{"compound": "Al7P4As3", "space_group": "R3m", "method": "DFT (LDA)", "CBM effective mass [m_0]": 0.32}
{"compound": "ScNbO4", "space_group": "Pnc2", "method": "MVS", "remark": "doubtful", "CBM effective mass [m_0]": 2.68}